{"formula": "strontium- and zirconium-codoped wurtzite GaN, with 25% and 25% of cation sites occupied, respectively", "case": "relaxed lattice parameters and positions (zero stress), one Ga24Sr12Zr12N48 SQS, no configurational averaging", "xc": "r2SCAN", "remark": "not checked against measurements", "unit-cell dimension a [Å]": 3.512, "lattice constant c [Å]": 5.397}
{"formula": "In-Ga-Zn oxide (amorphous, 1:1:4 metal atomic ratio)", "case": "12 O atoms (those within 4 Å of the defect) at an O vacancy (charge 0; the missing O was bonded to 1 In and 3 Zn; nearest metals Zn at 1.5 Å, Zn at 1.7 Å, In at 1.9 Å, Zn at 2.5 Å and Zn at 3.6 Å)", "xc": "r2SCAN", "remark": "not checked against measurements; a learned potential made the glass", "mean initial-state ΔE_B(O 1s) relative to the same atoms with no defect [eV]": 0.03}
{"formula": "monoclinic P21/c ZrO2", "case": "epitaxially strained to the (001) plane of the polar phase at +1% biaxial strain, in its own lowest-energy orientation", "xc": "LDA", "remark": "not checked against measurements", "energy difference from the polar Pca2_1 film, E − E_film(Pca2_1) [meV per formula unit]": -41.2}
{"formula": "gas-phase electron-impact dissociative ionization e + HONO → NO2⁺ + H + 2e", "case": "parent molecule: nitrous acid", "xc": "B2GP-PLYP-D3(BJ)//ωB97X-D3(BJ)", "remark": "this method's mean absolute error is over its lab check's limit", "thermodynamic threshold energy at 0 K [eV]": 12.60}
{"formula": "gas-phase reaction BH2OH → BHO + H2", "xc": "r2SCAN+rVV10//PBE0-D3(BJ)", "remark": "the same calculation in ωB97M-V missed its lab check on main-group barriers", "activation enthalpy at 298 K (one step) [kJ mol⁻¹]": 215.4}
{"formula": "zinc-blende GeSi", "case": "silver replacing silicon", "xc": "r2SCAN with HSE06 band edges", "remark": "a charge may not be stable", "lowest thermodynamically stable charge state [e]": -2}
{"formula": "the reaction CH3NH2* → CH3* + NH2* on Mo(111)", "xc": "optB88-vdW//rev-vdW-DF2", "remark": "not checked against measurements", "reaction energy with each species adsorbed separately [eV]": -0.97}
{"formula": "antipolar Pbca phase of HfO2 with Sr substituted on 3.12% of the cation sites and 1.56% of the O sites vacant for charge compensation", "case": "Hf31SrO63 SQS supercell, one configuration, matched to the polar phase's (111) plane at +2% biaxial strain, own lowest-energy orientation", "xc": "r2SCAN", "remark": "not checked against measurements", "minimum pseudocubic lattice parameter [Å]": 5.075, "second-longest pseudocubic lattice parameter [Å]": 5.123, "longest edge of the pseudocubic cell [Å]": 5.293}
{"formula": "aqueous species Al(H2NSO3)(H2O)5²⁺", "case": "octahedral, singlet, ligand bound by 1 sulfuryl O; ligand, in any protonation state: sulfamate", "xc": "ωB97M-V/SMD//B3LYP-D4 with no outer waters", "Al charge in Knizia's intrinsic atomic orbital scheme [e]": 1.53, "net charge on the H2NSO3 ligand from IAO population analysis [e]": -0.57, "average IAO charge per water ligand [e]": 0.21, "IAO charge on the most positive H [e]": 0.461}
{"formula": "tetragonal rutile SnO2", "case": "Cu_i diffusion, path: the lowest for long-range travel along one line, charge +2", "xc": "PBEsol", "remark": "the supercell may bias an open shell's anisotropy; not checked against measurements", "slope of migration energy vs. tensile biaxial strain in the (001) plane [meV/%]": -16, "change in migration barrier per unit tensile strain, uniaxial stress along [100] [meV/%]": -3}
{"formula": "Ga(OH)2(H2O)–PH2 + H3O⁺(aq) (Ga–P acid hydrolysis, GaP cluster model)", "case": "6 more waters included explicitly, 1 mol dm⁻³ etchant, proceeds by hydrolysis", "xc": "r2SCAN-D4/SMD//B3LYP-D4", "remark": "this method missed its lab check; the change with temperature is unreliable; the metal has fewer neighbors than in many solids, so may react far more easily than its film; the metal may hold too few waters; ωB97M-V's barriers on metals are below measured ones", "base-10 logarithm of the per-bond Eyring rate in s⁻¹ at 80 °C and an etchant concentration of 1 mol L⁻¹": 5.0, "base-10 logarithm of the per-bond Eyring rate in s⁻¹ at 160 °C and an etchant concentration of 1 mol L⁻¹": 6.4}
{"formula": "O vacancy filled by one H in amorphous In-Ga-Zn oxide, In:Ga:Zn atomic ratio 2:1:2", "case": "q = 0, H–Zn = 1.64 and 1.80 Å, nearest O at 2.85 Å from H", "xc": "r2SCAN", "remark": "a learned potential made the glass", "Q_B(H) [e]": -0.41}